First-principles data

Compound	Theory	Remark	Thermochemical threshold energy at 0 K [eV]
gas-phase ion-pair formation e⁻ + TiMeCl3 → TiMeCl2⁺ + Cl⁻ + e⁻	r2SCAN-D4//ωB97X-D3(BJ)	not checked against measurements	8.90
gas-phase ion-pair formation e⁻ + SiH2(NHMe2) → SiH(NHMe2)⁺ + H⁻ + e⁻	B2GP-PLYP-D3(BJ)//ωB97X-D3(BJ)	not checked against measurements	8.72